Compound  Space group  Method  Result
MnIn₂HfO₆  R3  r2SCAN+U  spontaneous polarization 92.8 μC/cm2; upper limit of the energy barrier to polarisation reversal 132 meV atom⁻¹; polar double-well depth (upper bound) 53.4 meV atom⁻¹; upper bound on the theoretical polarization switching field 64.9 MV/cm; nonpolar reference energy per atom above the polar state 53.4 meV atom⁻¹
Cu₃Mo₂O₉  Pnma  r2SCAN meta-GGA  spontaneous polarization 0.0 μC/cm2
BaMo₃O₁₀  P2₁/c  r2SCAN meta-GGA  spontaneous polarization 0.0 μC/cm2
KLaGeS₄  P2₁  r2SCAN+rVV10  spontaneous polarization 7.5 μC/cm2; upper limit of the energy barrier to polarisation reversal 2.2 meV atom⁻¹; polar double-well depth (upper bound) 2.2 meV atom⁻¹; upper bound on the theoretical polarization switching field 2.8 MV/cm; nonpolar reference energy per atom above the polar state 2.2 meV atom⁻¹